DFT results

Task: estimate the harmonic transition-state theory on optB88-vdW//rev-vdW-DF2 result for the dissociation step *Al(CH$_2$CHCH$_2$)I$_2$ → *AlI$_2$ + *CH$_2$CHCH$_2$ on the (110) facet of CoAl terminated by both Al and Co (remark: the same calculation in rev-vdW-DF2 missed its lab check on barriers; only an estimate, as no saddle converged).
Answer: reactive sticking coefficient at 300 °C (log10) 0.0

Q: What does r2SCAN ΔSCF give for Al substituting for Ga next to a Zn-site vacancy in GaInO$_4$Zn [#10] (Ga and Zn ordered in rows, charge -2, atom: O with 1 Al at 1.76 Å, 1 Ga at 1.83 Å and 1 Zn at 2.14 Å, 1.8 Å from the defect) (remark: such values missed their lab check)?
A: The oxygen 1s core-electron binding energy minus its value at the same site in the defect-free lattice is -1.49 eV, the O 1s XPS chemical shift vs. the mean of all oxygen sites in the defect-free crystal is -1.22 eV, the initial-state component of the oxygen 1s XPS chemical shift, referenced to the same crystallographic site in the defect-free host is -1.81 eV and the final-state term of the O 1s CLS (referenced to the equivalent site in the defect-free bulk) is 0.32 eV.